{"compound": "dehydrated amorphous SiO2 with strained, exposed Si and a free OH density of 1.4 nm⁻²", "system": "band of the antisymmetric Si-O stretch of O bonded to two Si (one mode per cell) at the reacting site after the step O-H* + SiMe3(NMe2) → O-SiMe3* + HNMe2, A_cell = 1.5 nm²", "method": "r2SCAN+rVV10", "remark": "such values missed their lab check in r2SCAN+rVV10; one small patch, and a learned potential made the glass; the product may have lower forms", "harmonic wavenumber [1/cm]": 1140, "harmonic wavenumber after deuteration (H → D) [1/cm]": 1141}
{"compound": "β-Si3N4(10-10) surface with 4.5 NH2 and 4.5 NH groups per nm²", "system": "surface N atom (bonded to 2 H and Si, and to Hf of the adsorbate; donating an H bond to N; level with the adsorbate-free surface's top heavy atom) beside the adsorbed product of the step N-H* + HfCl4 → N-HfCl3* + HCl, coverage 0.76 × 10¹⁴ cm⁻²", "method": "HSE06 ΔSCF on r2SCAN+rVV10 geometries", "remark": "its lab check passed, but had no case like this; the product may have lower forms", "N 1s XPS binding energy referred to the vacuum level of the surface before adsorption and calibrated to a single measured peak [eV]": 403.14, "N 1s BE shift from the substrate signal [eV]": 1.73}
{"compound": "InGaZnO4", "space_group": "P2/m, no. 10", "system": "nitrogen substituting for oxygen, with an ordered cation distribution, O site with local environment 2 Ga + 2 Zn, mean neighbour distance 1.99 Å, net spin moment 1 μB when the charge is +2 and 2 μB when it is +1, in a metastable geometry when it is +1", "method": "r2SCAN + one-dimensional multiphonon theory with HSE06 coupling", "remark": "one charge is never the lowest (negative U); a lower electronic state was found; one charge would lose its carrier to a band; other routes probably dominate; such values missed their lab check badly, and real capture can be far faster", "direct NMP hole capture cross section, 300 K, charge state +1 [cm²]": 4.3e-24}
{"compound": "magnesium and titanium co-doped GaN, rocksalt phase, at 16.7% and 16.7% of the cation sites, respectively", "system": "zero external stress, random alloy modelled by one Ga32Mg8Ti8N48 SQS", "method": "r2SCAN+rVV10", "remark": "this method missed its lab check", "total energy difference with respect to the wurtzite phase [meV per formula unit]": 435.7}
{"compound": "neutral Li atom interacting with a neutral Y atom in vacuum", "system": "lowest state identified, negative values mean the yttrium end is negative", "method": "scalar-relativistic r2SCAN", "dipole moment at R = 0.1 Å [D]": 0.31, "dipole moment at R = 0.125 Å [D]": 0.23, "dipole moment at R = 0.15 Å [D]": 0.21, "dipole moment at R = 0.2 Å [D]": 0.29, "dipole moment at R = 0.25 Å [D]": 0.41, "dipole moment at R = 0.3 Å [D]": 0.41}
{"compound": "AlN", "system": "lanthanum substituting for aluminum", "method": "r²SCAN", "unpaired-electron count n_unp at a net charge of +1": 1, "unpaired-electron count n_unp at a net charge of 0": 0.0}
{"compound": "the gas-phase ion-pair formation e⁻ + LaCl3(C2H4) → LaCl3⁻ + C2H4⁺ + e⁻", "method": "B2GP-PLYP-D3(BJ)//ωB97X-D3(BJ)", "remark": "not checked against measurements", "0 K thermochemical threshold energy [eV]": 9.56}
{"compound": "amorphous In-Ga-Zn oxide (In:Ga:Zn = 4:1:1)", "system": "H atom (neighbours Zn at 1.67 Å (which has 3 O), In at 2.14 Å (5 O); nearest O at 2.39 and 2.71 Å) at an O vacancy holding one H (charge 0; as H on metal; the missing O was bonded to 3 In and 1 Zn; nearest metals In at 1.9 Å, Ga at 1.9 Å, In at 2.5 Å, In at 3.0 Å and Zn at 3.0 Å)", "method": "HSE06 on r2SCAN geometries", "remark": "a learned potential made the glass; the structure isn't a minimum in HSE06; it may ionize in a larger cell; this form is never the stable one in HSE06", "Ns↑ − Ns↓ in the atom's PAW sphere [electrons]": 0.022}